formula, case, theory, Hirshfeld charge on the V atom [e], least positive Hirshfeld charge on one Cl atom [e], most positive Hirshfeld charge on one Cl atom [e], Hirshfeld charge on the tert-butylamido ligand [e], Hirshfeld spin population on the V atom, lowest Hirshfeld spin population on one Cl atom
gaseous VCl3(NHtBu)⁻, "triplet, anion of: (tert-butylamido)trichlorovanadium", ωB97X-D3(BJ), 0.26, -0.36, -0.33, -0.22, 1.83, 0.04